DFT results

1. low-density amorphous InGaZnO4 (4.75 g/cm³), O atom (bonded to 2 In and 2 Zn; 2.88 Å from the defect) at an O vacancy holding one H (charge -1; as H on metal; the missing O was bonded to 1 In and 3 Zn; nearest metals Zn at 1.7 Å, In at 2.0 Å, Zn at 2.3 Å, Zn at 3.1 Å and Zn at 3.2 Å): r²SCAN (remark: not checked against measurements; a learned potential made the glass; it may ionize in a larger cell; metals trap two of the electrons, and in HSE06 such forms are almost never as stable as charge +1; without the cell's charged background, about 0.2 eV higher per unit of positive charge; with the core hole its sign may differ) initial-state O 1s core-level shift (CLS) from the mean O binding energy in the defect-free film -0.17 eV, initial-state O 1s core-level shift (CLS) from the same atom's binding energy in the pristine structure -0.27 eV
2. non-crystalline In–Ga–Zn oxide with [In]:[Ga]:[Zn] = 2:1:1, O atom (neighbours Ga at 1.84 Å (which has 4 O), Zn at 2.19 Å (4 O), In at 2.26 Å (5 O), In at 2.35 Å (5 O); 2.91 Å from the defect) at an O vacancy (charge 0; the missing O was bonded to 2 In, 1 Ga and 1 Zn; nearest metals Ga at 1.7 Å, In at 2.0 Å, In at 2.2 Å, Zn at 2.2 Å and Zn at 3.1 Å): r²SCAN (remark: not checked against measurements; a learned potential made the glass; it may ionize in a larger cell; with the core hole its sign may differ) initial-state O 1s core-level shift (CLS) from the mean O binding energy in the defect-free film 0.52 eV, initial-state O 1s core-level shift (CLS) from the same atom's binding energy in the pristine structure 0.37 eV
3. non-crystalline In–Ga–Zn oxide with [In]:[Ga]:[Zn] = 1:2:1, O atom (bonded to 1 Ga and 2 Zn; 3.78 Å from the defect) at interstitial H (charge -1; as a hydroxyl; nearest metals Zn at 2.5 Å, Zn at 2.5 Å, Zn at 2.5 Å, Ga at 3.2 Å and Ga at 3.2 Å): r²SCAN (remark: not checked against measurements; a learned potential made the glass; metals trap two of the electrons, and in HSE06 such forms are almost never as stable as charge +1; includes a lasting rearrangement of the glass; without the cell's charged background, about 0.2 eV higher per unit of positive charge; with the core hole its sign may differ) initial-state O 1s core-level shift (CLS) from the mean O binding energy in the defect-free film -0.62 eV, initial-state O 1s core-level shift (CLS) from the same atom's binding energy in the pristine structure 0.02 eV
4. a-InGaO (In:Ga = 3:1), O atom (neighbours Ga at 1.86 Å (which has 4 O), Ga at 1.88 Å (4 O), In at 2.43 Å (6 O)), quenched structure 2, no defects: r²SCAN (remark: not checked against measurements; a learned potential made the glass) initial-state O 1s core-level shift (CLS) from the mean O binding energy in the defect-free film 0.22 eV
5. amorphous In-Ga-Zn oxide (In:Ga:Zn = 3:1:1), O atom (bonded to 4 In; 3.14 Å from the defect) at an O vacancy holding two H (charge +2; as one H on metal and a hydroxyl; the missing O was bonded to 3 In; nearest metals In at 1.8 Å, In at 2.5 Å, In at 2.7 Å, Zn at 3.3 Å and In at 3.5 Å): r²SCAN (remark: not checked against measurements; a learned potential made the glass; without the cell's charged background, about 0.2 eV higher per unit of positive charge; with the core hole its sign may differ) initial-state O 1s core-level shift (CLS) from the mean O binding energy in the defect-free film -0.13 eV, initial-state O 1s core-level shift (CLS) from the same atom's binding energy in the pristine structure -0.14 eV
6. amorphous In-Zn oxide (In:Zn = 1:1), O atom (bonded to 2 In and 1 Zn; to 2 In and 2 Zn without the defect; 3.07 Å from the defect) at an O vacancy (charge 0; the missing O was bonded to 1 In and 3 Zn; nearest metals Zn at 1.4 Å, Zn at 1.8 Å, Zn at 1.9 Å, In at 2.3 Å and Zn at 3.0 Å): r²SCAN (remark: not checked against measurements; a learned potential made the glass; with the core hole its sign may differ) initial-state O 1s core-level shift (CLS) from the mean O binding energy in the defect-free film 0.04 eV, initial-state O 1s core-level shift (CLS) from the same atom's binding energy in the pristine structure -0.06 eV
7. amorphous In-Ga oxide (In:Ga = 1:5), O atom (bonded to 3 Ga; 2.96 Å from the defect) at interstitial H (charge -1; as a hydroxyl; nearest metals Ga at 2.5 Å, Ga at 2.5 Å, Ga at 2.7 Å, Ga at 3.0 Å and Ga at 3.1 Å): r²SCAN (remark: not checked against measurements; a learned potential made the glass; metals trap two of the electrons, and in HSE06 such forms are almost never as stable as charge +1; includes a lasting rearrangement of the glass; without the cell's charged background, about 0.2 eV higher per unit of positive charge; with the core hole its sign may differ) initial-state O 1s core-level shift (CLS) from the mean O binding energy in the defect-free film -0.74 eV, initial-state O 1s core-level shift (CLS) from the same atom's binding energy in the pristine structure -0.04 eV
8. non-crystalline In–Ga–Zn oxide with [In]:[Ga]:[Zn] = 5:1:3, O atom (bonded to 1 In, 2 Ga and 1 Zn; 2.89 Å from the defect) at an O vacancy (charge 0; the missing O was bonded to 1 Ga and 2 Zn; nearest metals Ga at 1.6 Å, Zn at 1.7 Å, Zn at 1.8 Å, In at 3.0 Å and Ga at 3.4 Å): r²SCAN (remark: not checked against measurements; a learned potential made the glass; with the core hole its sign may differ) initial-state O 1s core-level shift (CLS) from the mean O binding energy in the defect-free film 0.93 eV, initial-state O 1s core-level shift (CLS) from the same atom's binding energy in the pristine structure -0.15 eV
9. non-crystalline In–Ga–Zn oxide with [In]:[Ga]:[Zn] = 10:1:1, O atom (bonded to 2 In and 1 Ga; 3.04 Å from the defect) at an O vacancy (charge 0; the missing O was bonded to 2 In and 1 Zn; nearest metals In at 1.7 Å, In at 1.9 Å, Zn at 2.1 Å, In at 3.4 Å and In at 3.5 Å): r²SCAN (remark: not checked against measurements; a learned potential made the glass; it may ionize in a larger cell; with the core hole its sign may differ) initial-state O 1s core-level shift (CLS) from the mean O binding energy in the defect-free film -0.35 eV, initial-state O 1s core-level shift (CLS) from the same atom's binding energy in the pristine structure 0.06 eV
10. non-crystalline In–Ga–Zn oxide with [In]:[Ga]:[Zn] = 4:2:3, O atom (bonded to 4 In; 2.99 Å from the defect) at an O vacancy (charge 0; the missing O was bonded to 3 In and 1 Zn; nearest metals In at 1.8 Å, Zn at 1.8 Å, In at 2.5 Å, In at 3.1 Å and Zn at 3.6 Å): r²SCAN (remark: not checked against measurements; a learned potential made the glass; with the core hole its sign may differ) initial-state O 1s core-level shift (CLS) from the mean O binding energy in the defect-free film 0.19 eV, initial-state O 1s core-level shift (CLS) from the same atom's binding energy in the pristine structure 0.07 eV
11. non-crystalline In–Ga–Zn oxide with [In]:[Ga]:[Zn] = 1:1:2, O atom (bonded to 1 In, 2 Ga and 1 Zn; to 1 In and 2 Ga without the defect; 3.40 Å from the defect) at an O vacancy holding one H (charge -1; as H on metal; the missing O was bonded to 1 In, 1 Ga and 2 Zn; nearest metals Zn at 2.1 Å, In at 2.3 Å, Zn at 2.3 Å, Ga at 2.5 Å and Ga at 3.4 Å): r²SCAN (remark: not checked against measurements; a learned potential made the glass; metals trap two of the electrons, and in HSE06 such forms are almost never as stable as charge +1; includes a lasting rearrangement of the glass; without the cell's charged background, about 0.2 eV higher per unit of positive charge; with the core hole its sign may differ) initial-state O 1s core-level shift (CLS) from the mean O binding energy in the defect-free film 1.19 eV, initial-state O 1s core-level shift (CLS) from the same atom's binding energy in the pristine structure 0.42 eV
12. non-crystalline In–Ga–Zn oxide with [In]:[Ga]:[Zn] = 4:1:1, O atom (bonded to 3 In and 1 Zn; 2.51 Å from the defect) at interstitial H (charge +1; as a hydroxyl; nearest metals In at 2.3 Å, In at 2.6 Å, Zn at 2.6 Å, In at 2.6 Å and In at 2.8 Å): r²SCAN (remark: not checked against measurements; a learned potential made the glass; without the cell's charged background, about 0.2 eV higher per unit of positive charge; with the core hole its sign may differ) initial-state O 1s core-level shift (CLS) from the mean O binding energy in the defect-free film -0.03 eV, initial-state O 1s core-level shift (CLS) from the same atom's binding energy in the pristine structure 0.12 eV
13. a-InZnO (In:Zn = 1:3), O atom (bonded to 2 In and 2 Zn; 3.52 Å from the defect) at interstitial H (charge +1; as a hydroxyl; nearest metals Zn at 2.4 Å, Zn at 2.5 Å, Zn at 2.6 Å, In at 2.7 Å and Zn at 2.8 Å): r²SCAN (remark: not checked against measurements; a learned potential made the glass; includes a lasting rearrangement of the glass; without the cell's charged background, about 0.2 eV higher per unit of positive charge; with the core hole its sign may differ) initial-state O 1s core-level shift (CLS) from the mean O binding energy in the defect-free film 0.17 eV, initial-state O 1s core-level shift (CLS) from the same atom's binding energy in the pristine structure 0.26 eV
14. a-InGaO (In:Ga = 1:1), O atom (of a hydroxyl; neighbours In at 2.13 Å (which has 5 O), In at 2.26 Å (6 O), In at 2.56 Å (6 O); H at 0.979 Å; 0.98 Å from the defect) at interstitial H (charge -1; as a hydroxyl; nearest metals In at 2.7 Å, In at 2.7 Å, Ga at 2.9 Å, In at 3.0 Å and In at 3.0 Å): r²SCAN (remark: not checked against measurements; a learned potential made the glass; metals trap two of the electrons, and in HSE06 such forms are almost never as stable as charge +1; without the cell's charged background, about 0.2 eV higher per unit of positive charge; with the core hole its sign may differ) initial-state O 1s core-level shift (CLS) from the mean O binding energy in the defect-free film 0.61 eV, initial-state O 1s core-level shift (CLS) from the same atom's binding energy in the pristine structure 1.29 eV
15. non-crystalline In–Ga–Zn oxide with [In]:[Ga]:[Zn] = 1:1:4, O atom (neighbours Zn at 1.96 Å (which has 4 O), Zn at 1.97 Å (4 O), Zn at 2.01 Å (4 O), In at 2.22 Å (6 O)), quenched structure 1, no defects: r²SCAN (remark: not checked against measurements; a learned potential made the glass) initial-state O 1s core-level shift (CLS) from the mean O binding energy in the defect-free film -0.20 eV